1. tetragonal SnSi₂As₄ (P4̄2m, no. 111): r²SCAN shifted to the HSE06 gap RI at 589 nm (polarization ⊥ c) 4.36, refractive index for 589 nm light polarised parallel to the c-axis 4.23
2. monoclinic Rb₃Y₂SbTe₆ (C2/m, no. 12): r²SCAN+rVV10 shifted to the HSE06 gap index of refraction at 589 nm for light polarized perpendicular to the ab-plane 2.87, nb(589 nm) 3.42, index of refraction along a at a wavelength of 589 nm 3.42
3. CoC34O4 (R-3m): r²SCAN+rVV10 shifted to the HSE06 gap RI at 589 nm (polarization ⊥ c) 2.72, refractive index for 589 nm light polarised parallel to the c-axis 2.77
4. orthorhombic GeNF (Cmc2₁, no. 36): r²SCAN+rVV10 shifted to the HSE06 gap index of refraction along a at a wavelength of 589 nm 1.89, nb(589 nm) 1.70, refractive index for 589 nm light polarised parallel to the c-axis 1.87
5. α-PbNi(SeO₃)₂: r²SCAN+U shifted to the HSE06 gap index of refraction along a at a wavelength of 589 nm 2.05, nb(589 nm) 2.16, refractive index for 589 nm light polarised parallel to the c-axis 2.11
6. orthorhombic ordered RbNa₀.₅Li₀.₅S (Ibam, no. 72): r²SCAN+rVV10 shifted to the HSE06 gap index of refraction along a at a wavelength of 589 nm 1.94, nb(589 nm) 1.96, refractive index for 589 nm light polarised parallel to the c-axis 1.94
7. trigonal Cs₂NaCrI₆ (P3̄m1, no. 164): r²SCAN+U+rVV10 shifted to the HSE06 gap RI at 589 nm (polarization ⊥ c) 2.36, refractive index for 589 nm light polarised parallel to the c-axis 2.19
8. triclinic HgVO₃ (P1̄, no. 2): r²SCAN+rVV10 shifted to the HSE06 gap n at 589 nm along the indicatrix axis 43° from the crystallographic c axis 2.40, index of refraction at 589 nm along a principal axis tilted 29° from a 2.51, n(589 nm) at 46° from the b axis 2.85